DFT results

compound, symmetry, theory, magnetic moment [μB per atom]
SrSiO3, Cmcm, r2SCAN+rVV10, 0.00